Simulation summary

Q: What does r2SCAN+U give for NiFe2O4 (nickel ferrite) (P4_122, No. 91) (species: H2)?
A: The energy released on H2 uptake is 0.70 eV per molecule and the H2 uptake by weight in the first reaction step is 0.86 %.